DFT results

Crystal	Space group	System	Method	Result
Hf1 O8 Si2 Ti1	P1	-	PET-OMat-S (machine-learned potential)	mean atomic volume 19.7 Å³ per atom
Cs1 F1 K1 O3 P1	Pnma	-	DFT-r2SCAN	ρ_calc 3.509 g/cm³; mean nearest-neighbour (NN) spacing 1.921 Å; lattice parameter a 7.952 Å; b lattice parameter 6.134 Å; c 10.48 Å; mean interatomic distance between potassium and its 7 nearest neighbouring atoms 2.892 Å
3R-WS₂	R3m	freestanding sheet, 3 ML	PET-MAD-S 1.6+D3(BJ) (machine-learned potential)	cleaving energy 0.54 J/m2
Ge1 O8 Si2 Sn1	Pm	-	rigid-ion Morse (force field)	maximum zone-centre vibrational frequency of the computational cell 968.6 cm⁻¹; E_mix (ref. GeSiO₄ and SnSiO₄, both Pmn21) 14.86 meV per atom
Mg2CdZnO4	Amm2	(010) surface, 12.0 Å film	PBE+D3	calculated Eg 1.04 eV
Hf2 O12 Si2 Sn1 Zr1	C2	-	DFT-r2SCAN	calculated Eg 4.49 eV
Fe3 Ni1	Cmmm	(010) surface plane, 7.8-Å-thick slab	PET-OMat-S (machine-learned potential)	γ_surf 2.35 J/m2
Al1 Ga2 N3	P3m1	neutral Al antisite on the Ga site (site 1 of 4), 48 atoms per supercell	DFT-PBEsol	mean outward displacement of first-shell atoms from the defect site -0.043 Å; max. displacement of host atoms 0.053 Å